Calculated properties

DFT-r2SCAN gives the (10-10) surface plane of BaCu2Al (P6_3/mmc, hexagonal) (7.4 Å thick) an E_surf of 1.10 J/m².
DFT-PBEsol gives the (110) surface plane of TiCu8 (I4/mmm, tetragonal) (10.9 Å thick) an E_surf of 1.65 J/m².
DFT-HSE06 gives the (100) surface plane of Rh3Pt (I4/mmm, tetragonal) (9.5 Å thick) (remark: doubtful: it includes the strain energy of another functional's geometry) an E_surf of 2.53 J/m².
MS0 gives the (010) surface of PtNiCu2Al6 (Cm) (6.2 Å film) (remark: doubtful: it includes the strain energy of another functional's geometry) an E_surf of 1.52 J/m².
HISS predicts that the (010) surface plane of Nb8Fe (Fmmm, orthorhombic) (14.5 Å thick) (remark: doubtful: it includes the strain energy of another functional's geometry) has an E_surf of 2.55 J/m².
PET-MAD-S 1.6 (machine-learned potential) predicts that the (110) surface plane of lithium hexafluorophosphate (LiPF6) (Fm-3m, cubic) (12.9 Å thick) has an E_surf of 0.25 J/m².
DFT-HSE06 predicts that the (010) surface plane of Ba3Pd2Cu2 (C2/m, monoclinic) (4.4 Å thick) (remark: doubtful: it includes the strain energy of another functional's geometry) has an E_surf of 0.51 J/m².
MS0 gives the (11-20) surface plane of Mg3Hf2 (R-3m, rhombohedral) (6.3 Å thick) (remark: doubtful: it includes the strain energy of another functional's geometry) an E_surf of 1.27 J/m².
DFT-r2SCAN predicts that the (110) surface plane of Ti5RuFe4 (P4/mmm, tetragonal) (4.2 Å thick) has an E_surf of 2.76 J/m².
SevenNet-0 (machine-learned potential) gives the (110) surface plane of TaPt5 (C2/m, monoclinic) (14.1 Å thick) an E_surf of 1.65 J/m².
SevenNet-l3i5 (machine-learned potential) predicts that the (010) surface of Rb2HOCl (P21/m) (4.4 Å film) has an E_surf of 0.19 J/m².
DFT-r2SCAN gives the (10-11) surface plane of La2AuAl6Ge4 (R-3m, rhombohedral) (3.7 Å thick) an E_surf of 1.04 J/m².
PET-MAD-S 1.6 (machine-learned potential) predicts that the (100) surface plane of PdPtGe (I-4m2, tetragonal) (6.0 Å thick) has an E_surf of 1.35 J/m².
DFT-HSE06 gives the (111) surface plane of Sc2Ni6B (Fm-3m, cubic) (13.0 Å thick) (remark: doubtful: it includes the strain energy of another functional's geometry) an E_surf of 1.66 J/m².
PET-OMAD-S (machine-learned potential) predicts that the (110) surface of YSc4 (I4/mmm) (4.7 Å film) has an E_surf of 0.94 J/m².
DFT-r2SCAN gives the (11-20) surface plane of Co2AuCu3Sn6 (P312, trigonal) (10.6 Å thick) an E_surf of 1.04 J/m².
DFT-r2SCAN predicts that the (100) surface of TiWSi4 (C2/m) (13.6 Å film) has an E_surf of 1.23 J/m².
DFT-r2SCAN gives the (100) surface plane of BeGeN2 (Pna2_1, orthorhombic) (7.7 Å thick) an E_surf of 2.14 J/m².
DFT-r2SCAN gives the (010) surface plane of disodium peroxide (NaO) (Immm, orthorhombic) (19.4 Å thick) an E_surf of 0.58 J/m².
DFT-PBEsol gives the (110) surface of CuZnBi (F-43m) (8.7 Å film) an E_surf of 0.57 J/m².
DFT-HSE06 gives the (100) surface plane of PdAuAg4 (C2/m, monoclinic) (17.0 Å thick) (remark: doubtful: it includes the strain energy of another functional's geometry) an E_surf of 0.92 J/m².
DFT-HSE06 predicts that the (110) surface plane of TiV2Mo (Fm-3m, cubic) (8.6 Å thick) (remark: doubtful: it includes the strain energy of another functional's geometry) has an E_surf of 2.41 J/m².
r2SCAN+rVV10 gives the (110) surface plane of Y5NiAu4 (P4/mmm, tetragonal) (7.5 Å thick) (remark: doubtful: it includes the strain energy of another functional's geometry) an E_surf of 1.29 J/m².
HSE12s predicts that the (010) surface plane of Sr2CaAu (Pnma, orthorhombic) (10.3 Å thick) (remark: doubtful: it includes the strain energy of another functional's geometry) has an E_surf of 0.41 J/m².
DFT-HSE06 gives the (100) surface plane of famatinite-type InGa3N4 (9.3 Å thick) an E_surf of 2.27 J/m².
r2SCAN+SOC gives the (100) surface plane of SrAc2S2H4 (I4/mmm, tetragonal) (8.3 Å thick) an E_surf of 0.87 J/m².
SevenNet-0 (machine-learned potential) predicts that the (100) surface plane of Sr4SbTe2Cl (I4/mmm, tetragonal) (6.5 Å thick) has an E_surf of 0.23 J/m².
r2SCAN+SOC predicts that the (010) surface plane of scandium sesquitelluride (Sc2Te3) (Immm, orthorhombic) (8.7 Å thick) (remark: doubtful: it includes the strain energy of another functional's geometry) has an E_surf of 0.32 J/m².
DFT-HSE06 predicts that the (10-10) surface plane of YRh4Ga2Al (R-3m, rhombohedral) (6.2 Å thick) (remark: doubtful: it includes the strain energy of another functional's geometry) has an E_surf of 1.82 J/m².
HISS predicts that the (100) surface plane of Co2Pt4Ni3 (C2/m, monoclinic) (12.2 Å thick) (remark: doubtful: it includes the strain energy of another functional's geometry) has an E_surf of 1.66 J/m².
DFT (LDA) predicts that the (11-20) surface plane of PdAuNiSn2 (P3m1, trigonal) (8.7 Å thick) (remark: doubtful: it includes the strain energy of another functional's geometry) has an E_surf of 1.28 J/m².
MACE-MPA-0 (machine-learned potential) predicts that the (11-20) surface plane of BaPdSbO6 (P312, trigonal) (10.5 Å thick) has an E_surf of 0.85 J/m².